- first transition state in the aqueous oxidation of the Si-Si bond of SiH3-SiH3 (a cluster model of silicon) by H2O2 with F⁻, 3 further explicit waters, etchant at 1 mol/L, its parts already together, multistep oxidation; at this point: Si-O forms and 2 H transfers: ωB97M-V/SMD//B3LYP-D4 Wiberg index of the scissile Si–Si bond to the leaving group 0.99, IAO net charge q(Si) of the central atom 0.46 e, IAO partial charge of the leaving silicon atom 0.36 e, WBI of the forming Si–O bond 0.20
- first transition state in the aqueous cleavage of the Si-Si bond of Si(OH)3-SiH3 (a cluster model of silicon) by H3PO4, 3 further explicit waters, etchant at 1 mol/L, associative path; at this point: Si-O forms: ωB97M-V/SMD//B3LYP-D4 (remark: the vibrations don't confirm a saddle) Wiberg index of the scissile Si–Si bond to the leaving group 0.89, IAO net charge q(Si) of the central atom 1.52 e, IAO partial charge of the leaving silicon atom 0.30 e, WBI of the forming Si–O bond 0.31
- first transition state in the aqueous cleavage of the Si-Si bond of Si(OH)3-SiH3 (a cluster model of silicon) by OH⁻, no further explicit waters, etchant at 1 mol/L, associative path; at this point: Si-O forms: ωB97M-V/SMD//B3LYP-D4 Wiberg index of the scissile Si–Si bond to the leaving group 0.89, IAO net charge q(Si) of the central atom 1.54 e, IAO partial charge of the leaving silicon atom 0.28 e, WBI of the forming Si–O bond 0.17
- first intermediate in the aqueous cleavage of the Si-Si bond of Si(OH)3-SiH3 (a cluster model of silicon) by water (helped by F⁻), 3 further explicit waters, etchant at 1 mol/L, associative path; at this point: adduct: ωB97M-V/SMD//B3LYP-D4 Wiberg index of the scissile Si–Si bond to the leaving group 0.87, IAO net charge q(Si) of the central atom 1.53 e, IAO partial charge of the leaving silicon atom 0.25 e
- intermediate in the aqueous oxidation of the Si-Si bond of SiHF-Si on an edge of a ten-atom cage cut from silicon and capped with H, as on a (100) face (a cluster model of silicon) by HO2⁻, 3 further explicit waters, etchant at 1 mol/L, multistep oxidation; at this point: adduct: ωB97M-V/SMD//B3LYP-D4 Wiberg index of the scissile Si–Si bond to the leaving group 0.93, IAO net charge q(Si) of the central atom 0.79 e, IAO partial charge of the leaving silicon atom 0.01 e, new-bond Si–O Wiberg index 0.47
- first intermediate in the aqueous oxidation of the Si-Si bond of SiF-Si at a corner of a ten-atom cage cut from silicon and capped with H, as on a (111) face (a cluster model of silicon) by HO2⁻, 3 further explicit waters, etchant at 1 mol/L, multistep oxidation; at this point: adduct: ωB97M-V/SMD//B3LYP-D4 Wiberg index of the scissile Si–Si bond to the leaving group 0.91, IAO net charge q(Si) of the central atom 0.80 e, IAO partial charge of the leaving silicon atom 0.15 e, new-bond Si–O Wiberg index 0.66
- the transition state in the aqueous oxidation of the Si-Si bond of Si(BH3⁻)(SiH3)(OH)-SiH3 (a cluster model of silicon with boron) by peracetic acid, 3 further explicit waters, etchant at 1 mol/L, one-step oxidation; at this point: 2 Si-O bonds form, Si-Si breaks, O-O breaks and 5 H transfers: ωB97M-V/SMD//B3LYP-D4 Wiberg index of the scissile Si–Si bond to the leaving group 0.77, IAO net charge q(Si) of the central atom 0.70 e, IAO partial charge of the leaving silicon atom 0.38 e, WBI of the forming Si–O bond 0.08
- first intermediate in the aqueous cleavage of the Si-Si bond of Si(OSiH3)3-SiH3 (a cluster model of silicon under its native oxide) by F⁻, 3 further explicit waters, etchant at 1 mol/L, associative path; at this point: adduct: ωB97M-V/SMD//B3LYP-D4 Wiberg index of the scissile Si–Si bond to the leaving group 0.88, IAO net charge q(Si) of the central atom 1.53 e, IAO partial charge of the leaving silicon atom 0.28 e, new-bond Si–F Wiberg index 0.44
- intermediate in the aqueous oxidation of the Si-Si bond of Si(OH)2F-SiH3 (a cluster model of silicon) by peracetic acid, 3 further explicit waters, etchant at 1 mol/L, multistep oxidation; at this point: adduct: ωB97M-V/SMD//B3LYP-D4 Wiberg index of the scissile Si–Si bond to the leaving group 0.84, IAO net charge q(Si) of the central atom 1.56 e, IAO partial charge of the leaving silicon atom 0.29 e
- first intermediate in the aqueous cleavage of the Si-Si bond of Si(OH)2-Si on an edge of a ten-atom cage cut from silicon and capped with H, as on a (100) face (a cluster model of silicon) by OH⁻, 3 further explicit waters, etchant at 1 mol/L, associative path; at this point: adduct: ωB97M-V/SMD//B3LYP-D4 Wiberg index of the scissile Si–Si bond to the leaving group 0.82, IAO net charge q(Si) of the central atom 1.29 e, IAO partial charge of the leaving silicon atom -0.09 e
- first transition state in the aqueous cleavage of the Si-Si bond of SiH3-SiH3 (a cluster model of silicon) by HO2⁻ (keeping its O-O bond), 3 further explicit waters, etchant at 1 mol/L, associative path; at this point: Si-O forms: ωB97M-V/SMD//B3LYP-D4 Wiberg index of the scissile Si–Si bond to the leaving group 0.99, IAO net charge q(Si) of the central atom 0.46 e, IAO partial charge of the leaving silicon atom 0.36 e, WBI of the forming Si–O bond 0.21
- intermediate in the aqueous cleavage of the Si-Si bond of Si(SiH3)(OH)2-SiH3 (a cluster model of silicon) by H2F3⁻, 3 further explicit waters, etchant at 1 mol/L, associative path; at this point: adduct: ωB97M-V/SMD//B3LYP-D4 Wiberg index of the scissile Si–Si bond to the leaving group 0.90, IAO net charge q(Si) of the central atom 1.15 e, IAO partial charge of the leaving silicon atom 0.30 e, new-bond Si–F Wiberg index 0.39
- transition state in the aqueous cleavage of the Si-Si bond of Si(SiH3)2(OH)-SiH3 (a cluster model of silicon) by water, 2 further explicit waters, in pure water, direct path with no adduct; at this point: Si-O forms, Si-Si breaks and 4 H transfers: ωB97M-V/SMD//B3LYP-D4 Wiberg index of the scissile Si–Si bond to the leaving group 0.05, IAO net charge q(Si) of the central atom 1.04 e, IAO partial charge of the leaving silicon atom -0.28 e, WBI of the forming Si–O bond 0.72
- aqueous SiH2-Si on an edge of a ten-atom cage cut from silicon and capped with H, as on a (100) face, before any attack on the bond shown by the dash: ωB97M-V/SMD//B3LYP-D4 Wiberg index of the scissile Si–Si bond to the leaving group 0.99, IAO net charge q(Si) of the central atom 0.24 e, IAO partial charge of the leaving silicon atom 0.03 e, HOMO energy level (E_HOMO) -9.508 eV, energy of the lowest unoccupied molecular orbital (which may be diffuse) 0.382 eV
- the first transition state in the aqueous cleavage of the Si-Si bond of Si(OH)3-SiH3 (a cluster model of silicon) by HF, 4 further explicit waters, etchant at 1 mol/L, associative path; at this point: Si-F forms: ωB97M-V/SMD//B3LYP-D4 Wiberg index of the scissile Si–Si bond to the leaving group 0.90, IAO net charge q(Si) of the central atom 1.53 e, IAO partial charge of the leaving silicon atom 0.31 e, WBI of the forming Si–F bond 0.18
- first transition state in the aqueous cleavage of the Si-Si bond of Si(OH)2F-SiH3 (a cluster model of silicon) by water, 3 further explicit waters, in pure water, associative path; at this point: Si-O forms and H transfer: ωB97M-V/SMD//B3LYP-D4 Wiberg index of the scissile Si–Si bond to the leaving group 0.88, IAO net charge q(Si) of the central atom 1.56 e, IAO partial charge of the leaving silicon atom 0.27 e, WBI of the forming Si–O bond 0.47
- the second transition state in the aqueous cleavage of the Si-Si bond of Si(SiH3)F2-SiH3 (a cluster model of silicon) by F⁻ with NH4⁺, 3 further explicit waters, etchant at 1 mol/L, its parts already together, associative path; at this point: Si-O forms and Si-Si breaks: ωB97M-V/SMD//B3LYP-D4 Wiberg index of the scissile Si–Si bond to the leaving group 0.11, IAO net charge q(Si) of the central atom 1.61 e, IAO partial charge of the leaving silicon atom -0.27 e, WBI of the forming Si–O bond 0.06
- second transition state in the aqueous oxidation of the Si-Si bond of SiH(OH)2-SiH3 (a cluster model of silicon) by peracetic acid, 3 further explicit waters, etchant at 1 mol/L, multistep oxidation; at this point: Si-O forms, Si-Si breaks, O-O breaks and H transfer: ωB97M-V/SMD//B3LYP-D4 Wiberg index of the scissile Si–Si bond to the leaving group 0.79, IAO net charge q(Si) of the central atom 1.30 e, IAO partial charge of the leaving silicon atom 0.29 e
- first transition state in the aqueous oxidation of the Si-Si bond of SiF3-Si(SiH3)3 (a cluster model of silicon) by H2O2, 3 further explicit waters, etchant at 1 mol/L, multistep oxidation; at this point: Si-O forms and H transfer: ωB97M-V/SMD//B3LYP-D4 Wiberg index of the scissile Si–Si bond to the leaving group 0.86, IAO net charge q(Si) of the central atom 1.68 e, IAO partial charge of the leaving silicon atom -0.28 e, WBI of the forming Si–O bond 0.41
- transition state in the aqueous cleavage of the Si-Si bond of SiH(SiH3)2-SiH3 (a cluster model of silicon) by HF with HCl, 3 further explicit waters, etchant at 1 mol/L, its parts already together, direct path with no adduct; at this point: Si-F forms, Si-Si breaks and 2 H transfers: ωB97M-V/SMD//B3LYP-D4 Wiberg index of the scissile Si–Si bond to the leaving group 0.43, IAO net charge q(Si) of the central atom 0.50 e, IAO partial charge of the leaving silicon atom 0.01 e, WBI of the forming Si–F bond 0.39
- second transition state in the aqueous oxidation of the Si-Si bond of Si(SiH3)2F-SiH3 (a cluster model of silicon) by HO2⁻, 3 further explicit waters, etchant at 1 mol/L, multistep oxidation; at this point: Si-O forms and Si-O breaks: ωB97M-V/SMD//B3LYP-D4 Wiberg index of the scissile Si–Si bond to the leaving group 0.95, IAO net charge q(Si) of the central atom 0.54 e, IAO partial charge of the leaving silicon atom 0.42 e
- first transition state in the aqueous cleavage of the Si-Si bond of SiH(SiH3)2-SiH3 (a cluster model of silicon) by water (helped by NH3), 3 further explicit waters, etchant at 1 mol/L, associative path; at this point: Si-O forms: ωB97M-V/SMD//B3LYP-D4 Wiberg index of the scissile Si–Si bond to the leaving group 0.98, IAO net charge q(Si) of the central atom 0.14 e, IAO partial charge of the leaving silicon atom 0.39 e, WBI of the forming Si–O bond 0.20
- intermediate in the aqueous cleavage of the Si-Si bond of Si(OH)3-SiH3 (a cluster model of silicon) by H3PO4, 3 further explicit waters, etchant at 1 mol/L, associative path; at this point: adduct: ωB97M-V/SMD//B3LYP-D4 Wiberg index of the scissile Si–Si bond to the leaving group 0.89, IAO net charge q(Si) of the central atom 1.51 e, IAO partial charge of the leaving silicon atom 0.29 e
- water-solvated Si(SiH₃)₃-SiH₃, before the bond indicated by the dash is attacked: ωB97M-V/SMD//B3LYP-D4 Wiberg index of the scissile Si–Si bond to the leaving group 0.99, IAO net charge q(Si) of the central atom -0.20 e, IAO partial charge of the leaving silicon atom 0.43 e, HOMO energy level (E_HOMO) -9.749 eV, energy of the lowest unoccupied molecular orbital (which may be diffuse) 0.969 eV
- the first intermediate in the aqueous cleavage of the Si-Si bond of SiHF2-SiH3 (a cluster model of silicon) by HF2⁻, 3 further explicit waters, etchant at 1 mol/L, associative path; at this point: adduct: ωB97M-V/SMD//B3LYP-D4 Wiberg index of the scissile Si–Si bond to the leaving group 0.92, IAO net charge q(Si) of the central atom 1.34 e, IAO partial charge of the leaving silicon atom 0.28 e
- second transition state in the aqueous cleavage of the Si-Si bond of Si(SiH3)2(OH)-SiH3 (a cluster model of silicon) by NH2O⁻, 3 further explicit waters, etchant at 1 mol/L, associative path; at this point: Si-Si breaks: ωB97M-V/SMD//B3LYP-D4 Wiberg index of the scissile Si–Si bond to the leaving group 0.09, IAO net charge q(Si) of the central atom 1.01 e, IAO partial charge of the leaving silicon atom -0.27 e
- second transition state in the aqueous cleavage of the Si-Si bond of Si(SiH3)(SnH3)(OH)-SiH3 (a cluster model of SiGeSn) by HF2⁻, 3 further explicit waters, etchant at 1 mol/L, associative path; at this point: Si-Si breaks and 2 H transfers: ωB97M-V/SMD//B3LYP-D4 Wiberg index of the scissile Si–Si bond to the leaving group 0.31, IAO net charge q(Si) of the central atom 0.92 e, IAO partial charge of the leaving silicon atom -0.19 e
- the intermediate in the aqueous oxidation of the Si-Si bond of Si(SiH3)(OH)2-SiH3 (a cluster model of silicon) by H2O2 with H3O⁺, 3 further explicit waters, etchant at 1 mol/L, its parts already together, multistep oxidation; at this point: adduct: ωB97M-V/SMD//B3LYP-D4 Wiberg index of the scissile Si–Si bond to the leaving group 0.94, IAO net charge q(Si) of the central atom 1.00 e, IAO partial charge of the leaving silicon atom 0.37 e
- second transition state in the aqueous cleavage of the Si-Si bond of Si(SiH3)F2-SiH3 (a cluster model of silicon) by HF with H3O⁺, 3 further explicit waters, etchant at 1 mol/L, its parts already together, associative path; at this point: Si-Si breaks and H transfer: ωB97M-V/SMD//B3LYP-D4 Wiberg index of the scissile Si–Si bond to the leaving group 0.34, IAO net charge q(Si) of the central atom 1.54 e, IAO partial charge of the leaving silicon atom -0.14 e
- second transition state in the aqueous oxidation of the Si-Si bond of SiH2(OH)-Si(SiH3)(GeH3)2 (a cluster model of SiGe) by HO2⁻, 3 further explicit waters, etchant at 1 mol/L, multistep oxidation; at this point: Si-O forms, Si-Si breaks, O-O breaks and H transfer: ωB97M-V/SMD//B3LYP-D4 Wiberg index of the scissile Si–Si bond to the leaving group 0.63, IAO net charge q(Si) of the central atom 1.06 e, IAO partial charge of the leaving silicon atom -0.13 e
- intermediate in the aqueous cleavage of the Si-Si bond of SiH-Si at a corner of a ten-atom cage cut from silicon and capped with H, as on a (111) face (a cluster model of silicon) by OH⁻, 3 further explicit waters, etchant at 1 mol/L, direct path with no adduct; at this point: with the bond broken and a new group on the center: ωB97M-V/SMD//B3LYP-D4 Wiberg index of the scissile Si–Si bond to the leaving group 0.36, IAO net charge q(Si) of the central atom 0.58 e, IAO partial charge of the leaving silicon atom -0.17 e, new-bond Si–O Wiberg index 0.56
- first intermediate in the aqueous cleavage of the Si-Si bond of SiH2F-SiH3 (a cluster model of silicon) by F⁻, 3 further explicit waters, etchant at 1 mol/L, associative path; at this point: adduct: ωB97M-V/SMD//B3LYP-D4 Wiberg index of the scissile Si–Si bond to the leaving group 0.95, IAO net charge q(Si) of the central atom 0.95 e, IAO partial charge of the leaving silicon atom 0.30 e